Computed values

1. VHf4C3As2 (P-3m1, no. 164): PBEsol (remark: the magnetic order is undecided) site magnetic moment (max.) 0.27 μB, magnetisation μ_0M 0.00 T, Fermi-level spin polarization magnitude 0.00 %, magnetic energy difference ΔE = E_other − E_FM (lowest-energy other order) -1 meV per magnetic atom
2. tetragonal MgF2, (210) face: r2SCAN surface formation energy 0.93 J/m^2